When thermal atomic layer deposition of W on W(110) from WCl6 and CH3CH2OH, with WCl6 dosed first (doses: 10 Pa for 2 s then 100 Pa for 10 s, with 5 s purges) is calculated with a mean-field microkinetic model on optB88-vdW//rev-vdW-DF2 (worse than guessing on published processes) (remark: this model missed its lab check; no growth of W, with solid WCl4 favoured; that may be false, as this functional puts deposition too far uphill), the net W atom uptake per ALD cycle at 100 °C is 0.00 atoms/nm².